Simulation summary

DFT-r2SCAN gives Na₂OsO₅ in Cc a m*_DOS (electrons) of 6.4 m₀, a N_c at 300 K of 4e+20 per cm³, a gap to the next-higher conduction band of 0.00 eV, a hole mass of 11 m₀, a hole density-of-states effective mass of 14 m₀ and an effective density of states for holes at T = 300 K of 1.3e+21 per cm³.
DFT-r2SCAN predicts that NbPdGe in Pnma has a germanium 4p occupation number per atom of 2.9 and a barycentre of the filled part of the Ge 4p band referenced to the Fermi energy of -3.99 eV.